Calculated properties

According to PBE, CsCdF3 [Pm-3m] (on the lattice of CsPbF3) (remark: doubtful) has a lowest optical phonon at the zone centre (negative if imaginary) of -36.99 cm⁻¹.
According to PET-OMat-S+D3(BJ) (machine-learned potential), AlGaInP$_{3}$ [Cm] has a lowest optical phonon at the zone centre (negative if imaginary) of 74.56 cm⁻¹.
At the PBE level, Cs2TiCl6 [Fm-3m] (at 1.5 GPa) shows a lowest optical phonon at the zone centre (negative if imaginary) of 55.84 cm⁻¹.
At the PET-MAD-S 1.6 (machine-learned potential) level, TiSi [Cmmm] shows a lowest optical phonon at the zone centre (negative if imaginary) of 155.2 cm⁻¹.
According to SevenNet-0+D3(BJ) (machine-learned potential), Ga$_{4}$CdMgO$_{8}$ [F$\bar{4}$3m] has a lowest optical phonon at the zone centre (negative if imaginary) of 119.2 cm⁻¹.
At the PBE level, NbZrC$_{2}$ [P$\bar{6}$m2] shows a lowest optical phonon at the zone centre (negative if imaginary) of 89.31 cm⁻¹.
According to PBE, GaN [P6$_{3}$/mmc] (initial space group P63/mmc) has a lowest optical phonon at the zone centre (negative if imaginary) of -353.6 cm⁻¹.
At the vdW-DF-cx level, L10 NiCo shows a lowest optical phonon at the zone centre (negative if imaginary) of 212.2 cm⁻¹.